When rhombohedral Ga$_{4}$AlP$_{3}$As$_{2}$ in R3m is calculated with AM05, the electron band mass is 0.13 m_e.

When trigonal SrMg$_{2}$PAs in P3m1 is calculated with r²SCAN, the electron band mass is 0.39 m_e.

When orthorhombic AgHSe in Aem2 is calculated with rVV10 (remark: doubtful), the electron band mass is 0.35 m_e.

We ran TASK on trigonal Sc$_{2}$InAlN$_{4}$ in P3m1 and found that its electron band mass is 0.36 m_e.

When Y2BiSbTe6 in Pm is calculated with LDA (remark: doubtful), the electron band mass is 0.52 m_e.

When orthorhombic La$_{2}$CuPS$_{5}$ in Ima2 is calculated with HISS, the electron band mass is 0.57 m_e.

We ran optB88-vdW on orthorhombic Pb$_{3}$S$_{2}$Se in Cmcm and found that its electron band mass is 0.14 m_e.

We ran LDA on orthorhombic Ca$_{2}$MgAsSb in Cmc2$_{1}$ and found that its electron band mass is 0.28 m_e.

We ran PBEsol on tetragonal K$_{2}$CdSnS$_{4}$ in I$\bar{4}$ and found that its electron band mass is 0.33 m_e.

When Fr3OI in P63/mmc is calculated with r2SCAN+D3(BJ)-ATM, the electron band mass is 0.27 m_e.

We ran r²SCAN on triclinic Rb$_{3}$TlSi$_{2}$Se$_{6}$ in P1 (remark: doubtful) and found that its electron band mass is 1.54 m_e.

When rhombohedral Zn$_{2}$Ga$_{2}$O$_{5}$ in R3m is calculated with mBEEF, the electron band mass is 0.24 m_e.

We ran r2SCAN+D3(BJ) on monoclinic Ca$_{2}$SrWO$_{6}$ in C2/m and found that its electron band mass is 1.13 m_e.

When cubic BaSrAuSb in F$\bar{4}$3m is calculated with PBEsol, the electron band mass is 0.14 m_e.

We ran PBEsol on orthorhombic SnMg$_{3}$SeTe$_{3}$ in Pmm2 and found that its electron band mass is 0.46 m_e.

We ran PBEsol on rhombohedral KCa$_{2}$InBr$_{6}$ in R3 and found that its electron band mass is 0.72 m_e.

We ran PBEsol on orthorhombic YNaSSe in Cmmm and found that its electron band mass is 0.42 m_e.

When Ba4Po3S in Pm-3m is calculated with r²SCAN, the electron band mass is 0.38 m_e.

When cubic Ca$_{6}$HfSe$_{2}$S$_{6}$ in Fm$\bar{3}$m is calculated with r²SCAN, the electron band mass is 0.57 m_e.

We ran LDA (VWN) on YScAl2N4 in C2/m (remark: doubtful) and found that its electron band mass is 0.33 m_e.

When trigonal NaSrAlF$_{6}$ in P312 is calculated with PBEsol, the electron band mass is 0.55 m_e.

When orthorhombic LuAuOS in Cmme is calculated with r²SCAN, the electron band mass is 0.72 m_e.

We ran PBEsol on tetragonal CsMgAs in P4/nmm and found that its electron band mass is 0.38 m_e.

We ran PBEsol on tetragonal Ra$_{2}$SeF$_{2}$ in I4/mmm and found that its electron band mass is 0.24 m_e.